Calculated properties

When an N atom (in a molecule with no bond to the surface; bonded to 2 H and C) of intact adsorbed aniline on amorphous SiO2 surface with Si-CH3 species at an areal density of 4.1 nm⁻² (areal coverage of 0.69 per square nanometer) is calculated with HSE06 ΔSCF on r2SCAN+rVV10 geometries (remark: not checked against measurements; one small patch, and a learned potential made the glass), the core-level N 1s binding-energy shift (relative to N bonded to 2 H and C in gaseous aniline) is -1.65 eV.

When the H-Al pair (H_i–Al_Si) in β-Si3N4 (P63/m) (charge 0, atom: N with 1 H at 1.06 Å, 2 Si at 1.78 Å and 1 Al at 1.92 Å, 1.1 Å from the defect) is calculated with PBEsol ΔSCF on r2SCAN geometries (remark: such values missed their lab check), the core-level N 1s binding-energy shift (relative to the same site in the perfect crystal) is 1.07 eV and the core-level N 1s binding-energy shift (relative to the mean over N's sites in the perfect crystal) is 0.78 eV.

When an N atom (bonded to 2 C and Si, and to Al of the surface) of intact adsorbed SiH2(NMe2)2 on bare NiAl (110) substrate (areal coverage of 1.08 per square nanometer) is calculated with PBEsol ΔSCF on r2SCAN+rVV10 geometries (remark: not checked against measurements), the core-level N 1s binding-energy shift (relative to N bonded to 2 C and Si in gaseous SiH2(NMe2)2, after adding the adsorbate-free surface's work function) is 0.11 eV.

We ran HSE06 ΔSCF on r2SCAN+rVV10 geometries on an N atom (in C6H18HfN3; bonded to 2 C and Hf; one of 3 alike) of the adsorbed product of the step Ge-H* + Hf(NMe2)4 → Ge-Hf(NMe2)3* + HNMe2 on dimerized Ge(100) (2×1) with a monolayer of H, one on each dimer atom (areal coverage of 0.78 per square nanometer) (remark: not checked against measurements; the product may have lower forms) and found that its core-level N 1s binding-energy shift (relative to N bonded to 2 C and Hf in gaseous Hf(NMe2)4) is -0.05 eV.

We ran PBEsol ΔSCF on r2SCAN geometries on a N antisite on the B site (N_B) in h-BN (at the measured lattice, charge 0, atom: N with 3 B at 1.44 Å, 3.0 Å from the defect) (remark: such values missed their lab check) and found that its core-level N 1s binding-energy shift (relative to the perfect crystal) is -0.14 eV.

We ran r2SCAN ΔSCF on HSE06 geometries on an N atom (bonded to 4 Si at 1.76 to 1.98 Å; 1.9 Å from the defect's centre; 3.5 Å into the amorphous Si3N4 from the interface) at a Si dangling bond (backed by two N and one O) (charge +1; 1.9 Å into the amorphous Si3N4 from the interface) in a stack of SiO2-on-Si3N4 structure (remark: atoms' shifts narrowly missed their lab check; one small model of the interface) and found that its core-level N 1s binding-energy shift (relative to the same atom without the defect) is 1.80 eV.

When an N atom (bonded to 1 Si at 1.90 Å and 3 Ga at 1.97 to 2.12 Å; 5.1 Å from the defect's centre; 0.6 Å into the Al0.25Ga0.75N from the interface at the N face (000-1) of Al0.25Ga0.75N) at an N vacancy (charge +1; 1.4 Å into the amorphous Si3N4 from the interface at the N face (000-1) of Al0.25Ga0.75N) in a stack of Si3N4/Al0.25Ga0.75N (polar faces) is calculated with HSE06 ΔSCF (remark: atoms' shifts narrowly missed their lab check; one small model of the interface; atoms move off their sites), the core-level N 1s binding-energy shift (relative to the same atom without the defect) is 1.76 eV.

When the Si-N pair (Si_Zr–N_O) in monoclinic ZrO2 (P21/c) (charge -1, on the O site with 4 Zr at 2.15 to 2.27 Å, atom: N with 1 Si at 1.75 Å and 3 Zr at 2.25 to 2.34 Å, part of the defect) is calculated with PBEsol ΔSCF on r2SCAN geometries (remark: such values missed their lab check), the core-level N 1s binding-energy shift (relative to N on O's site at charge -1) is 0.53 eV.

When an N atom (bonded to 2 Si at 1.69 Å with an angle of 131°; 4.8 Å from the defect's centre; 1.6 Å into the amorphous Si3N4 from the interface at the N face (000-1) of GaN) at an N vacancy (charge -1; 5.5 Å into the amorphous Si3N4 from the interface at the Ga face (0001) of GaN) in a stack of Si3N4/GaN (polar faces) is calculated with PBEsol ΔSCF on HSE06 geometries (remark: atoms' shifts narrowly missed their lab check; one small model of the interface; includes a wider rearrangement of the stack; atoms move off their sites; a bond of the stack has broken; includes this model's interface dipole), the core-level N 1s binding-energy shift (relative to the mean line inside the GaN without the defect) is -1.21 eV, the initial-state part of the N 1s shift (relative to the mean line inside the GaN without the defect) is -1.68 eV and the final-state (screening) part of the N 1s shift (relative to the mean line inside the GaN without the defect) is 0.47 eV.

We ran r2SCAN ΔSCF on r2SCAN+rVV10 geometries on an N atom (in C6H18HfN3; bonded to 2 C and Hf, and to Ga of the surface) of the adsorbed product of the step Hf(NMe2)4 → Hf(NMe2)3* + NMe2* on bare GaAs (110) substrate (areal coverage of 0.74 per square nanometer) (remark: not checked against measurements; the product may have lower forms) and found that its core-level N 1s binding-energy shift (relative to N bonded to 2 C and Hf in gaseous Hf(NMe2)4) is 0.92 eV, its initial-state part of the N 1s shift (relative to N bonded to 2 C and Hf in gaseous Hf(NMe2)4) is 2.66 eV and its final-state (screening) part of the N 1s shift (relative to N bonded to 2 C and Hf in gaseous Hf(NMe2)4) is -1.74 eV.

We ran PBEsol ΔSCF on r2SCAN+rVV10 geometries on an N atom (in C8H25N4Zr; bonded to 2 C and Zr, and to Hf of the surface) of reacted Zr(NMe2)4 (turned into C8H25N4Zr (with H from the slab, on Hf and O)) on amorphous HfO2 surface at a coverage of 6.7 OH per nm² (areal coverage of 0.84 per square nanometer) (remark: not checked against measurements; one small patch, and a learned potential made the glass; other products may be lower) and found that its core-level N 1s binding-energy shift (relative to N bonded to 2 C and Zr in gaseous Zr(NMe2)4) is -0.46 eV.

When an N atom (in C9H24HfN3; bonded to 2 C and Hf; one of 3 alike) of the adsorbed product of the step N-H* + Hf(NEtMe)4 → N-Hf(NEtMe)3* + HNEtMe on (2×1)-reconstructed Si(100) surface with one Si–NH2 and one Si–H per dimer, all Si–NH2 on the same side of the row (areal coverage of 0.85 per square nanometer) is calculated with r2SCAN ΔSCF on r2SCAN+rVV10 geometries (remark: not checked against measurements; the product may have lower forms), the core-level N 1s binding-energy shift (relative to N bonded to 2 C and Hf in gaseous Hf(NEtMe)4) is -1.30 eV, the initial-state part of the N 1s shift (relative to N bonded to 2 C and Hf in gaseous Hf(NEtMe)4) is -0.17 eV and the final-state (screening) part of the N 1s shift (relative to N bonded to 2 C and Hf in gaseous Hf(NEtMe)4) is -1.13 eV.

When Zn on Al's site in wurtzite AlN (P63mc) (charge -1, atom: N with 3 Al at 1.84 to 1.85 Å and 1 Zn at 2.02 Å, 2.0 Å from the defect) is calculated with r2SCAN ΔSCF (remark: such values missed their lab check), the core-level N 1s binding-energy shift (relative to the perfect crystal) is -1.05 eV, the initial-state part of the N 1s shift (relative to the perfect crystal) is -0.93 eV and the final-state (screening) part of the N 1s shift (relative to the perfect crystal) is -0.12 eV.

When an N atom (bonded to H and 2 C, and to Ga of the surface; donating an H bond to O) of intact adsorbed HNMe2 on amorphous InGaZnO4 with 6.9 OH per nm² (coverage 0.86 per nm²) is calculated with PBEsol ΔSCF on r2SCAN+rVV10 geometries (remark: not checked against measurements; one small patch, and a learned potential made the glass; the surface is metastable, as it has a lower form), the core-level N 1s binding-energy shift (relative to N bonded to H and 2 C in gaseous HNMe2) is 0.06 eV.

We ran PBEsol ΔSCF on r2SCAN+rVV10 geometries on an N atom (in C11H24N3Zr, which has no bond to the surface; bonded to 2 C and Zr; one of 2 alike) of reacted ZrCp(NMe2)3 (turned into C11H24N3Zr (with H from the slab, with no bond to the surface)) on H/Ru(0001) (1 ML, fcc hollow) (areal coverage of 0.99 per square nanometer) (remark: not checked against measurements; other products may be lower; the hole is probably overscreened in this small cell; a charge-transfer final state, so the main line may lie higher) and found that its core-level N 1s binding-energy shift (relative to N bonded to 2 C and Zr in gaseous ZrCp(NMe2)3, after adding the adsorbate-free surface's work function) is 1.56 eV.

When an N atom (bonded to 1 H at 1.00 Å and 3 Ga at 1.95 to 1.96 Å; bonded to the added H; 6.2 Å into the GaN from the interface at the N face (000-1) of GaN) at interstitial H (charge +1; 5.2 Å into the GaN from the interface at the N face (000-1) of GaN) in a stack of SiO2/GaN (polar faces) is calculated with HSE06 ΔSCF (remark: atoms' shifts narrowly missed their lab check; one small model of the interface), the core-level N 1s binding-energy shift (relative to the mean line inside the GaN without the defect) is 1.20 eV.

When Ge on Ga's site next to a vacancy of Ga in wurtzite GaN (P63mc) (charge -2, atom: N with 3 Ga at 1.84 to 1.85 Å, 2.1 Å from the defect) is calculated with r2SCAN ΔSCF (remark: such values missed their lab check), the core-level N 1s binding-energy shift (relative to the perfect crystal) is -2.16 eV, the initial-state part of the N 1s shift (relative to the perfect crystal) is -2.21 eV and the final-state (screening) part of the N 1s shift (relative to the perfect crystal) is 0.05 eV.

We ran PBEsol ΔSCF on HSE06 geometries on an N atom (bonded to 4 Ga at 1.94 to 1.99 Å; 1.3 Å into the Al0.25Ga0.75N from the interface at the metal face (0001) of Al0.25Ga0.75N) in a stack of SiO2/Al0.25Ga0.75N (polar faces) (remark: atoms' shifts narrowly missed their lab check; one small model of the interface) and found that its core-level N 1s binding-energy shift (relative to the mean line inside the Al0.25Ga0.75N) is -0.06 eV, its initial-state part of the N 1s shift (relative to the mean line inside the Al0.25Ga0.75N) is -0.03 eV and its final-state (screening) part of the N 1s shift (relative to the mean line inside the Al0.25Ga0.75N) is -0.03 eV.

We ran RPBE ΔSCF on r2SCAN+rVV10 geometries on an N atom (bonded to 3 C; one of 2 alike) of intact adsorbed 1,3-dimethylimidazol-2-ylidene on p(2×1)-O/Mo(110) (0.5 ML, threefold hollow) (areal coverage of 0.89 per square nanometer) (remark: not checked against measurements) and found that its core-level N 1s binding-energy shift (relative to N bonded to 3 C in gaseous IMe, after adding the adsorbate-free surface's work function) is -0.18 eV.

We ran r2SCAN ΔSCF on N on C's site next to a vacancy of Si in 4H-SiC (P63mc) (4H polytype, charge -3, on the Si site with 4 C at 1.88 to 1.89 Å and the C site with 4 Si at 1.88 to 1.90 Å, atom: N with 3 Si at 1.76 Å, part of the defect) (remark: such values missed their lab check) and found that its core-level N 1s binding-energy shift (relative to N on C's site at charge +1) is -3.10 eV, its initial-state part of the N 1s shift (relative to N on C's site at charge +1) is -3.41 eV and its final-state (screening) part of the N 1s shift (relative to N on C's site at charge +1) is 0.31 eV.

When an N atom (bonded to 2 C and Ti; one of 2 alike) of intact adsorbed Ti(NMe2)4 on (111) surface of iridium with 25% of its fcc hollows occupied by oxygen in a 2×2 superstructure (areal coverage of 0.98 per square nanometer) is calculated with RPBE ΔSCF on r2SCAN+rVV10 geometries (remark: not checked against measurements; partly dissociated, with a bond stretched by over 18%), the core-level N 1s binding-energy shift (relative to N bonded to 2 C and Ti in gaseous Ti(NMe2)4, after adding the adsorbate-free surface's work function) is 0.21 eV.

We ran PBEsol ΔSCF on r2SCAN+rVV10 geometries on an N atom (bonded to C and N, and to Ti of the surface) of intact adsorbed 1,2,4-triazole on bare TiN (100) substrate (areal coverage of 0.86 per square nanometer) (remark: not checked against measurements) and found that its core-level N 1s binding-energy shift (relative to N bonded to C and N in gaseous triazole, after adding the adsorbate-free surface's work function) is -2.52 eV.

When an N atom (bonded to H, N and C; donating an H bond to O) of intact adsorbed benzotriazole on amorphous Al2O3 with 7.2 OH per nm² (coverage 0.90 per nm²) is calculated with r2SCAN ΔSCF on r2SCAN+rVV10 geometries (remark: not checked against measurements; one small patch, and a learned potential made the glass; the surface is metastable, as it has a lower form), the core-level N 1s binding-energy shift (relative to N bonded to H, C and N in gaseous benzotriazole) is -0.56 eV, the initial-state part of the N 1s shift (relative to N bonded to H, C and N in gaseous benzotriazole) is 0.51 eV and the final-state (screening) part of the N 1s shift (relative to N bonded to H, C and N in gaseous benzotriazole) is -1.07 eV.

We ran r2SCAN ΔSCF on an N atom (bonded to 5 Ti at 2.12 to 2.18 Å and 1 La at 2.98 Å; bonded to the added La; in the electrode's outer plane) at La on Hf's site (2.9 Å into the amorphous HfO2 from the electrode's outer plane) in a stack of amorphous HfO2 capacitor with TiN(001) electrodes and 5.2 excess O atoms per nm² (remark: atoms' shifts narrowly missed their lab check; one small model of the interface; the stack has a lower, rebuilt form; includes a wider rearrangement of the stack; atoms move off their sites) and found that its core-level N 1s binding-energy shift (relative to the same atom without the defect) is -0.06 eV.

When an N atom (bonded to 2 Si at 1.63 to 1.64 Å with an angle of 153°; 0.0 Å from the defect's centre; 4.5 Å into the amorphous Si2N2O from the interface) at an N dangling bond (backed by two Si) (charge -1; 4.5 Å into the amorphous Si2N2O from the interface) in a stack of Si2N2O/Si(001) is calculated with HSE06 ΔSCF (remark: atoms' shifts narrowly missed their lab check; one small model of the interface), the core-level N 1s binding-energy shift (relative to the mean line inside the amorphous Si2N2O without the defect) is -2.71 eV.